Calculated properties

r2SCAN on HSE06 geometries gives Mg on Si's site next to interstitial O in 4H-SiC [P63mc] (4H polytype, charge +1, spin 1/2, on the quasi-cubic site of Si, about C1 symmetry, nucleus: Si with 4 C at 1.86 to 1.88 Å, 1.86 Å from the atom with the most spin, the higher in isotropic coupling's size of 2 such) (remark: the isotropic part lacks core polarization) an isotropic hyperfine constant a(²⁹Si) of 26.4 MHz and a ²⁹Si anisotropic HFCC A_aniso (A∥ = A_iso + 2A_aniso) of 0.79 MHz. PBEsol on HSE06 geometries predicts that a defect pair of Pt on a lattice site and S on a lattice site in diamond cubic silicon (charge +1, spin 1/2, about C1 symmetry, nucleus: Si with 4 Si at 2.35 to 2.37 Å, 3.86 Å from the atom with the most spin, mean of 2 alike) (remark: the isotropic part lacks core polarization) has an isotropic hyperfine constant a(²⁹Si) of -25.0 MHz and a ²⁹Si anisotropic HFCC A_aniso (A∥ = A_iso + 2A_aniso) of -3.64 MHz. r2SCAN on HSE06 geometries predicts that Rh in an interstitial position in β-silicon nitride (charge 0, spin 1/2, about C1 symmetry, nucleus: Si with 4 N at 1.73 to 1.75 Å, 2.72 Å from the atom with the most spin) (remark: the isotropic part lacks core polarization) has an isotropic hyperfine constant a(²⁹Si) of 2.33 MHz and a ²⁹Si anisotropic HFCC A_aniso (A∥ = A_iso + 2A_aniso) of -0.48 MHz. DFT-HSE06 gives C on N's site next to N on O's site in Si2N2O [Cmc21] (charge +1, spin 1/2, about C1 symmetry, nucleus: Si with 1 O at 1.61 Å, 2 N at 1.72 to 1.73 Å and 1 C at 1.89 Å, 2.93 Å from the atom with the most spin) (remark: the isotropic part lacks core polarization) an isotropic hyperfine constant a(²⁹Si) of -38.4 MHz and a ²⁹Si anisotropic HFCC A_aniso (A∥ = A_iso + 2A_aniso) of -5.90 MHz. r2SCAN on HSE06 geometries predicts that Mn in an interstitial position in zinc-blende SiGe (an ordered alloy, charge +1, spin 2, about C3v symmetry, nucleus: Si with 1 Mn at 2.40 Å and 4 Ge at 2.40 to 2.47 Å, 2.4 Å from the atom with the most spin) (remark: the isotropic part lacks core polarization) has an isotropic hyperfine constant a(²⁹Si) of 14.4 MHz and a ²⁹Si anisotropic HFCC A_aniso (A∥ = A_iso + 2A_aniso) of 1.53 MHz. PBEsol on HSE06 geometries predicts that a defect pair of a C substitutional on O and a S substitutional on O in α-quartz silica (charge +1, spin 1/2, about C1 symmetry, nucleus: Si with 3 O at 1.58 to 1.60 Å and 1 S at 2.27 Å, 3.61 Å from the atom with the most spin) (remark: the isotropic part lacks core polarization) has an isotropic hyperfine constant a(²⁹Si) of -84.5 MHz and a ²⁹Si anisotropic HFCC A_aniso (A∥ = A_iso + 2A_aniso) of -6.10 MHz.